Calculated properties

rutile SnO2 [P42/mnm], Ru on Sn's site, charge +1, spin 3/2, about D2h symmetry, nucleus: Sn with 6 O at 2.04 to 2.12 Å, 3.2 Å from the atom with the most spin, mean of 2 alike; HSE06 (remark: the isotropic part lacks core polarization); smallest-magnitude ¹¹⁹Sn A-tensor principal component: -124 MHz; ¹¹⁹Sn HFC tensor principal value (second largest in magnitude): -125 MHz; principal ¹¹⁹Sn hyperfine coupling constant of largest magnitude: -143 MHz